| formula | functional | shear modulus (Hill average) [GPa] | Young's modulus (Hill average) [GPa] | Poisson's ratio (Hill average) | longitudinal speed of sound in a polycrystal [km/s] | transverse speed of sound in a polycrystal [km/s] | elastic Debye temperature [K] |
|---|---|---|---|---|---|---|---|
| marcasite-type N₂Ru | PET-OMat-S (machine-learned potential) | 155.3 | 391.5 | 0.261 | 7.823 | 4.452 | 705.2 |